Calculated properties

Task: estimate the r2SCAN result for CaYCuTeS₂ (Cmcm).
Answer: electron effective mass mn* (density of states) 1.2 m0, effective density of states in the conduction band at 300 K 3.3e+19 cm⁻³, energy separation to the next conduction band 0.28 eV, hole effective mass 0.51 m0, density of states effective mass of holes 1.1 m0 and effective density of states for holes at T = 300 K 3e+19 cm⁻³

Q: What does r2SCAN+rVV10 give for Rb₂SrPbSb₂ (Ibam)?
A: The nearest-neighbour bond length d(Pb–Sb) is 3.25 Å, the nearest-neighbour bond length d(Sr–Sb) is 3.29 Å and the nearest-neighbour bond length d(Rb–Sb) is 3.70 Å.

Q: What does r2SCAN give for HfIrGa5 (P4/mmm)?
A: The shear modulus G is 47.2 GPa, the E-modulus is 126 GPa, the Poisson's ratio σ is 0.33, the mass density is 10.1 g/cm3, the bulk modulus is 126 GPa and the universal anisotropic index is 0.33.

Q: What does r2SCAN give for Zr₉S₂ (I4₁/amd)?
A: The spectral reflectance R(λ) at 450 nm is 52 %, the spectral reflectance R(λ) at 550 nm is 56 %, the spectral reflectance R(λ) at 633 nm is 57 % and the spectral reflectance R(λ) at 650 nm is 58 %.